Simulation summary

Crystal & Case & Method & Remark & Calculated gap between the filled and empty levels at Γ (in a periodic sheet of 71 atoms) [eV] \\
\hline
one S atom on freestanding h-BN monolayer with a V_B defect having its 3 rim sites occupied by substitutional O & at the transition state for permeation & HSE06-D3(BJ) on r²SCAN+rVV10 geometries & bonds of the sheet break open & 4.08 \\